Simulation summary

We ran r2SCAN ΔSCF on r2SCAN+rVV10 geometries on a surface N atom (bonded to H and Si, and to 2 B of the adsorbate; donating an H bond to N; level with the adsorbate-free surface's top heavy atom) beside the adsorbed product of the step N-H* + B2H6 → N-B2H5* + H2 on NH2- and NH-covered beta-phase Si3N4(0001) (6.0 and 6.0 per nm², respectively) (surface concentration Γ = 0.67 nm⁻²) (remark: its lab check passed, but had no case like this; the product may have lower forms) and found that its E_B(N 1s) (adsorbate-free surface E_vac = 0, calibrated to one experimental line) is 402.67 eV, its nitrogen 1s core-electron binding energy shift (ΔCEBE) from the same level in the substrate is 2.25 eV, its initial-state N 1s chemical shift referenced to the substrate signal is 1.60 eV and its relaxation contribution to the N 1s chemical shift with respect to the substrate peak is 0.65 eV.
When an N atom (bonded to 2 C, and to Hf of the surface) of intact adsorbed pyridine on amorphous HfO2 surface at a coverage of 6.7 OH per nm² (surface concentration Γ = 0.84 nm⁻²) is calculated with r2SCAN ΔSCF on r2SCAN+rVV10 geometries (remark: its lab check passed, but had no case like this; one small patch, and a learned potential made the glass), the E_B(N 1s) (adsorbate-free surface E_vac = 0, calibrated to one experimental line) is 404.26 eV.
We ran RPBE ΔSCF on r2SCAN+rVV10 geometries on an N atom (bonded to 2 C and Hf; N-C 1.45 Å, N-Hf 2.05 Å; one of 2 alike) of intact adsorbed Hf(NMe2)4 on Ru(0001), with a full layer of H in fcc hollows (coverage 0.99 per nm²) (remark: its lab check passed, but had no case like this; partly dissociated, with a bond stretched by over 18%; a bond of the surface opens; the hole is probably overscreened in this small cell; a charge-transfer final state, so the main line may lie higher) and found that its N 1s BE (vs. E_F, one-point calibration to experiment) is 397.66 eV.
We ran PBEsol ΔSCF on r2SCAN+rVV10 geometries on a surface N atom (bonded to H and 4 Ta; 0.3 Å above the adsorbate-free surface's top heavy atom) beside reacted HCOOH (split into CHO2 (on Ta) and H (on N)) on adsorbate-free cubic-phase TaN(100) with structural distortion (surface concentration Γ = 0.65 nm⁻²) (remark: its lab check passed, but had no case like this; the thin slab distorts; the surface is metastable, as it has a lower form; the slab is probably too thin, so it may be 0.4 eV off; other products may be lower) and found that its N 1s BE (vs. E_F, one-point calibration to experiment) is 398.70 eV and its nitrogen 1s core-electron binding energy shift (ΔCEBE) from the same level in the substrate is 0.06 eV.
We ran r2SCAN ΔSCF on r2SCAN+rVV10 geometries on an N atom (in a molecule with no bond to the surface; bonded to N and C; accepting an H bond from O) of intact adsorbed benzotriazole on low-cristobalite SiO2 (101) facet terminated by single silanols at 4.9/nm² (surface concentration Γ = 0.61 nm⁻²) (remark: its lab check passed, but had no case like this) and found that its E_B(N 1s) (adsorbate-free surface E_vac = 0, calibrated to one experimental line) is 405.48 eV.
We ran PBEsol ΔSCF on r2SCAN+rVV10 geometries on an N atom (bonded to 2 H, and to Ti of the surface) of intact adsorbed NH2 on bare TiN(100) (coverage 0.86 per nm²) (remark: its lab check passed, but had no case like this; the hole is probably overscreened in this small cell) and found that its N 1s BE (vs. E_F, one-point calibration to experiment) is 397.65 eV and its nitrogen 1s core-electron binding energy shift (ΔCEBE) from the same level in the substrate is 0.21 eV.
When AlN(10-10), with one NH2 on each top Al and one H on each top N is calculated with PBEsol ΔSCF on r2SCAN+rVV10 geometries (remark: its lab check passed, but had no case like this), the N 1s core-level binding energy of an interior atom about 6 Å below the surface (relative to vacuum, calibrated against one experimental peak) is 400.94 eV.
When an N atom (in C6H18HfN3; bonded to 2 C and Hf; accepting an H bond from O; one of 3 alike) of the adsorbed product of the step O-H* + Hf(NMe2)4 → O-Hf(NMe2)3* + HNMe2 on MgO with a hydroxylated (111) face carrying bridging OH at an areal density of 13.1 nm⁻² (surface concentration Γ = 1.09 nm⁻²) is calculated with HSE06 ΔSCF on r2SCAN+rVV10 geometries (remark: its lab check passed, but had no case like this; the product may have lower forms), the E_B(N 1s) (adsorbate-free surface E_vac = 0, calibrated to one experimental line) is 400.31 eV.
We ran PBEsol ΔSCF on r2SCAN+rVV10 geometries on a surface N atom (bonded to 2 H and Si, and to B of the adsorbate; donating an H bond to N; 0.1 Å above the adsorbate-free surface's top heavy atom) beside intact adsorbed BCl3 on Si(100)-(2×1), with one NH2 and one H on each dimer, and every NH2 on the same side of the row (coverage 0.85 per nm²) (remark: its lab check passed, but had no case like this) and found that its E_B(N 1s) (adsorbate-free surface E_vac = 0, calibrated to one experimental line) is 404.35 eV.
We ran RPBE ΔSCF on r2SCAN+rVV10 geometries on an N atom (in C6H18HfN3; bonded to 2 C and Hf; one of 2 alike) of reacted Hf(NMe2)4 (split into C6H18HfN3 (on Mo and O) and C2H6N (on Mo)) on Mo(110) with half a monolayer of O adsorbed at three-fold hollows in a (2×1) pattern (surface concentration Γ = 0.89 nm⁻²) (remark: its lab check passed, but had no case like this; other products may be lower; the hole is probably overscreened in this small cell) and found that its N 1s BE (vs. E_F, one-point calibration to experiment) is 397.97 eV.
We ran PBEsol ΔSCF on r2SCAN+rVV10 geometries on an N atom (bonded to 2 C and Si, and to Al of the surface) of intact adsorbed SiMe3(NMe2) on clean Al(111) surface (surface concentration Γ = 0.91 nm⁻²) (remark: its lab check passed, but had no case like this; the hole is probably overscreened in this small cell) and found that its N 1s BE (vs. E_F, one-point calibration to experiment) is 400.19 eV.
When an added N atom (bonded to 1 H at 1.02 Å, 2 Zn at 1.91 to 1.93 Å and 1 In at 2.12 Å; 1.1 Å into the amorphous InGaZnO4 from the interface) at N on O's site with added H (charge 0; 0.6 Å into the amorphous InGaZnO4 from the interface) in a stack of amorphous SiO2 on amorphous InGaZnO4 (model 2) is calculated with PBEsol ΔSCF on HSE06 geometries (remark: atoms' shifts narrowly missed their lab check; one small model of the interface), the N 1s core-level binding energy referenced to the a-InGaZnO4 VBM (calibrated against one experimental line) is 395.90 eV.
When an N atom (in C2H6N; bonded to 2 C, and to 2 W of the surface) of the adsorbed product of the step Hf(NMe2)4 → Hf(NMe2)3* + NMe2* on clean W(110) surface (surface concentration Γ = 0.88 nm⁻²) is calculated with r2SCAN ΔSCF on r2SCAN+rVV10 geometries (remark: its lab check passed, but had no case like this; the product may have lower forms), the N 1s BE (vs. E_F, one-point calibration to experiment) is 398.63 eV.
When an N atom (bonded to 3 H, and to Al of the surface) of intact adsorbed NH3 on non-crystalline Al2O3 carrying 7.2 fluorine atoms per nm² of surface (surface concentration Γ = 0.90 nm⁻²) is calculated with PBEsol ΔSCF on r2SCAN+rVV10 geometries (remark: its lab check passed, but had no case like this; one small patch, and a learned potential made the glass; the surface is metastable, as it has a lower form; a bond of the surface opens), the E_B(N 1s) (adsorbate-free surface E_vac = 0, calibrated to one experimental line) is 407.75 eV.